{"formula": "CH₂NH* on Al/Rh-terminated RhAl(110)", "xc": "rev-vdW-DF2", "remark": "this method missed its lab check on binding energies", "adsorption Gibbs free energy ΔG_ads(T, p) at T = 200 °C and p = 10 Pa, harmonic approximation [eV]": -0.03, "adsorption Gibbs free energy ΔG_ads(T, p) at T = 300 °C and p = 10 Pa, harmonic approximation [eV]": 0.24, "adsorption Gibbs free energy ΔG_ads(T, p) at T = 400 °C and p = 10 Pa, harmonic approximation [eV]": 0.51}
{"formula": "PH₃ on the Ni/Si-terminated NiSi(010) surface (b < a < c setting)", "xc": "optB88-vdW//rev-vdW-DF2", "remark": "the same calculation in rev-vdW-DF2 missed its lab check on binding energies", "adsorption Gibbs free energy ΔG_ads(T, p) at T = 200 °C and p = 10 Pa, harmonic approximation [eV]": 0.17, "adsorption Gibbs free energy ΔG_ads(T, p) at T = 300 °C and p = 10 Pa, harmonic approximation [eV]": 0.40, "adsorption Gibbs free energy ΔG_ads(T, p) at T = 400 °C and p = 10 Pa, harmonic approximation [eV]": 0.62}
{"formula": "CH₃CCH* on Al/Co-terminated CoAl(110)", "xc": "RPBE//rev-vdW-DF2", "remark": "the same calculation in rev-vdW-DF2 missed its lab check on binding energies", "adsorption Gibbs free energy ΔG_ads(T, p) at T = 200 °C and p = 10 Pa, harmonic approximation [eV]": -0.67, "adsorption Gibbs free energy ΔG_ads(T, p) at T = 300 °C and p = 10 Pa, harmonic approximation [eV]": -0.40, "adsorption Gibbs free energy ΔG_ads(T, p) at T = 400 °C and p = 10 Pa, harmonic approximation [eV]": -0.14}
{"formula": "Pt(MeCp)(CH3)3 adsorbed on Pt(111)", "xc": "rev-vdW-DF2", "remark": "this method missed its lab check on binding energies", "adsorption Gibbs free energy ΔG_ads(T, p) at T = 200 °C and p = 10 Pa, harmonic approximation [eV]": -0.03, "adsorption Gibbs free energy ΔG_ads(T, p) at T = 300 °C and p = 10 Pa, harmonic approximation [eV]": 0.27, "adsorption Gibbs free energy ΔG_ads(T, p) at T = 400 °C and p = 10 Pa, harmonic approximation [eV]": 0.57}
{"formula": "MoO₂I(ads) on Mo(321)", "xc": "RPBE//rev-vdW-DF2", "remark": "the same calculation in rev-vdW-DF2 missed its lab check on binding energies; some starts fell apart, so it may be short-lived", "adsorption Gibbs free energy ΔG_ads(T, p) at T = 200 °C and p = 10 Pa, harmonic approximation [eV]": -3.43, "adsorption Gibbs free energy ΔG_ads(T, p) at T = 300 °C and p = 10 Pa, harmonic approximation [eV]": -3.12, "adsorption Gibbs free energy ΔG_ads(T, p) at T = 400 °C and p = 10 Pa, harmonic approximation [eV]": -2.82}
{"formula": "HCl adsorbate on the Si termination of hexagonal MoSi₂(101̄1)", "xc": "r2SCAN+rVV10//rev-vdW-DF2", "remark": "the same calculation in rev-vdW-DF2 missed its lab check on binding energies; some starts fell apart, so it may be short-lived", "adsorption Gibbs free energy ΔG_ads(T, p) at T = 200 °C and p = 10 Pa, harmonic approximation [eV]": 0.69, "adsorption Gibbs free energy ΔG_ads(T, p) at T = 300 °C and p = 10 Pa, harmonic approximation [eV]": 0.88, "adsorption Gibbs free energy ΔG_ads(T, p) at T = 400 °C and p = 10 Pa, harmonic approximation [eV]": 1.07}
{"formula": "SiCl2I2 adsorbed on Si-terminated ZrSi2(021) (axes c < a < b)", "xc": "optB88-vdW//rev-vdW-DF2", "remark": "the same calculation in rev-vdW-DF2 missed its lab check on binding energies", "adsorption Gibbs free energy ΔG_ads(T, p) at T = 200 °C and p = 10 Pa, harmonic approximation [eV]": 0.46, "adsorption Gibbs free energy ΔG_ads(T, p) at T = 300 °C and p = 10 Pa, harmonic approximation [eV]": 0.71, "adsorption Gibbs free energy ΔG_ads(T, p) at T = 400 °C and p = 10 Pa, harmonic approximation [eV]": 0.95}
{"formula": "AlHF₂* on Al-terminated Al₃Ta(110)", "xc": "RPBE//rev-vdW-DF2", "remark": "the same calculation in rev-vdW-DF2 missed its lab check on binding energies", "adsorption Gibbs free energy ΔG_ads(T, p) at T = 200 °C and p = 10 Pa, harmonic approximation [eV]": -0.23, "adsorption Gibbs free energy ΔG_ads(T, p) at T = 300 °C and p = 10 Pa, harmonic approximation [eV]": 0.03, "adsorption Gibbs free energy ΔG_ads(T, p) at T = 400 °C and p = 10 Pa, harmonic approximation [eV]": 0.29}